Simulation summary

Pt2Ni3B2 (C2/m), under an applied pressure of 3 GPa; MACE-MPA-0 (machine-learned potential); mean atomic volume: 10.6 Å³ per atom